First-principles data

With PBEsol on r2SCAN+rVV10 geometries, we obtain for K_Li at the 180° (11-20) DW in R3c-LiNbO3 (on the Y wall with the defect in charge state 0 at (0.25, 0.25, 0.25) of the paraelectric parent's rhombohedral cell, one defect every 82 Å² of wall) (remark: not checked against measurements) a barrier to the wall stepping through the defect in the more favourable direction of 0.063 eV, an energy barrier for the domain wall to step through the defect in the harder direction of 0.138 eV, an Ea for domain-wall motion past the defect (overall, easy direction) of 0.279 eV, a ΔE_barrier for the DW to pass the defect, overall, harder direction of 0.280 eV and an Eb of the pristine domain wall (same wall area) of 0.172 eV.